DFT results

DFT (r2SCAN) gives a Zn atom (bonded to 4 O; 2.12 Å from the defect) at an O vacancy (charge +2; the missing O was bonded to 4 Zn; nearest metals Zn at 2.1 Å, Zn at 2.4 Å, Zn at 2.5 Å, Zn at 2.5 Å and Zn at 3.0 Å) in amorphous gallium-zinc oxide (1:5 Ga:Zn) (remark: not checked against measurements; a learned potential made the glass; without the cell's charged background, about 0.2 eV higher per unit of positive charge; with the core hole its sign may differ) an initial-state Zn 1s binding-energy shift (relative to its element's mean in the defect-free film) of 0.27 eV and an initial-state Zn 1s binding-energy shift (relative to the same atom without the defect) of 0.30 eV. r²SCAN molecular dynamics gives one impact of a neutral 25 eV Ar atom on SiO$_{2}$ in the α-cristobalite phase with 4.9 F atoms per nm² on its (101) facet (incident along the surface normal, aim point 0.1 Å from the topmost Si, trajectory 0.72 Å from F (1.3 Å above the top) and 0.10 Å from Si (0.1 Å below the top), T = 0 K, depth measured down from the topmost host atom (negative above)) (remark: one trajectory, not a mean) a distance from the projectile to its nearest atom (at 68.2 fs) of 2.70 Å, a distance from the projectile to its nearest atom (at 111.5 fs) of 3.11 Å, a distance from the projectile to its nearest atom (at 155.4 fs) of 2.70 Å, a distance from the projectile to its nearest atom (at 176.4 fs) of 2.85 Å and a distance from the projectile to its nearest atom (at 219.1 fs) of 3.69 Å. hybrid DFT (HSE06) gives O-site N complexed with a vacancy on the O sublattice in rutile GeO$_{2}$ (charge 0, spin 1/2, about C2v symmetry, nucleus: O with 3 Ge at 1.88 to 1.92 Å, 3.52 Å from the atom with the most spin, mean of 2 alike) (remark: this charge is never the stable one) a net p spin on the atom (in its PAW sphere) of 0.012 electrons. rev-vdW-DF2 predicts that CF$_{3}$CO* → CCF$_{3}$* + O* on Ir(100) has a O-C distance in the transition state (breaking bond) of 2.03 Å, a magnitude of the transition state's imaginary frequency (rigid slab) of 363 cm-1, a net Bader charge on the adsorbate in the transition state of -0.97 e and a zero-point correction to the forward barrier of -0.05 eV. r²SCAN with semicore states gives a Ga atom (bonded to 5 O at 1.79 to 2.27 Å) in a-In–Ga–Zn–O with cation ratio In:Ga:Zn = 1:3:6 (quenched, defect-free, sample ID 5) (remark: such values missed their lab check; a learned potential made the glass; the sign means little, as η is near 1) a quadrupole coupling C_Q of ⁷¹Ga of 29.6 MHz. HISS gives Y-site Zn in cubic Y$_{2}$O$_{3}$ in Ia-3, No. 206 (6-fold O-coordinated Y site, mean distance 2.28 Å, total magnetic moment 1 μB for q = 0 and 0 μB for q = -1) (remark: the same atoms are lower as another defect; such barriers missed their lab check, and real ones can be far lower) a classical capture barrier from the configuration-coordinate curves (electron capture at charge 0) of 2.23 eV and a Marcus capture barrier (electron capture at charge 0) of 2.23 eV. HSE06 ΔSCF gives an O atom (bonded to 1 H at 0.97 Å, 1 Al at 1.96 Å and 2 In at 2.19 to 2.46 Å; bonded to the added H; 0.5 Å into the amorphous Al2O3 from the interface) at interstitial H (charge +1; 1.2 Å into the amorphous Al2O3 from the interface) in a stack of bilayer of a-Al$_{2}$O$_{3}$ on top of a-In$_{3}$GaZn$_{2}$O$_{8}$ (remark: atoms' shifts narrowly missed their lab check; one small model of the interface; includes a wider rearrangement of the stack) a core-level O 1s binding-energy shift (relative to the mean line inside the amorphous Al2O3 without the defect) of 1.19 eV. LAK with a full core hole on r²SCAN geometries gives an O atom (of a hydroxyl; neighbours Zn at 2.10 Å (which has 4 O), In at 2.16 Å (6 O), In at 2.25 Å (6 O); H at 0.989 Å; 0.99 Å from the defect) at interstitial H (charge +1; as a hydroxyl; nearest metals Zn at 2.4 Å, Zn at 2.5 Å, Ga at 2.6 Å, In at 2.7 Å and In at 2.8 Å) in a-In–Ga–Zn–O with cation ratio In:Ga:Zn = 4:2:3 (1 eV line broadening, absolute energy scale set by the measured peak of ZnO) (remark: such values missed their lab check; a learned potential made the glass) an onset of the O K-edge absorption (where the cross-section reaches 0.25 Mb) of 533.56 eV, a centroid of the O K-edge absorption (over 528 to 548 eV) of 539.45 eV and a peak energy of the O K-edge absorption (the only peak) of 538.6 eV. r²SCAN + Kubo-Greenwood on PBEsol geometries gives a random distribution of P on the Al sublattice of AlRu in Pm-3m, No. 221 (concentration 6% on the aluminum sublattice, 2.8 per 100 sites overall, frozen ions, orientationally averaged) a residual resistivity of 5.1 μΩ cm and a residual resistivity per defect concentration of 1.8 μΩ cm per % of sites. PBE0-D3(BJ)//ωB97X-D3(BJ) predicts that the gas-phase ligand exchange Al(CH3CH(CH3)O)(CH3)2 + GeH4 → AlH(CH3)2 + GeH3OCH(CH3)2 (remark: not checked against measurements) has a reaction enthalpy at 298 K of 120.9 kJ/mol. r²SCAN with semicore states predicts that an O atom (bonded to 1 In, 1 Ga and 2 Zn at 1.87 to 2.16 Å) in a-In–Ga–Zn–O with cation ratio In:Ga:Zn = 1:1:4 (quenched, defect-free, sample ID 5) (remark: such values missed their lab check; a learned potential made the glass) has a quadrupole coupling C_Q of ¹⁷O of -2.41 MHz. hybrid DFT (HSE06) gives an interstitial N atom in ordered Hf$_{0.5}$Zr$_{0.5}$O$_{2}$ in Pc, No. 7 (net spin moment: 0 μB for charge +3, 1 μB for charge +2, metastable defect configuration for charge +2) a mass-weighted displacement ΔQ between the charge states (+3/+2) of 6.69 amu^½ Å and a largest displacement of an atom between the charge states (+3/+2) of 1.01 Å.